First-principles data

At the DFT-r2SCAN level, MgPtPuO$_6$ (P$\bar{3}$1c) shows a shortest Pt–O distance of 2.01 Å, a shortest Pu–O distance of 2.08 Å and a shortest Mg–O distance of 2.12 Å. At the DFT-r2SCAN level, trizinc diantimonide (P$\bar{4}$2$_1$m) shows a shortest Zn–Sb distance of 2.63 Å.